Computed values

With r2SCAN meta-GGA, we obtain for LaInHgS3 (Cmcm) (+0.5% uniaxial strain along [100]) a mh* (harmonic average over directions) of 0.495 m₀, an E_strained − E_unstrained of 0.052 meV/atom and a stress along the uniaxial loading direction (positive for tension) of 0.149 GPa. Calculations on Cd3AlGa2Bi3Te3 (Cm) (Cm order with 67% unlike pairs) with r2SCAN meta-GGA yield a lattice parameter a of 7.847 Å, a lattice parameter b of 13.68 Å, a c of 7.959 Å, a mass per unit volume of 6.225 g cm⁻³ and a mean nearest-neighbor separation of 2.739 Å.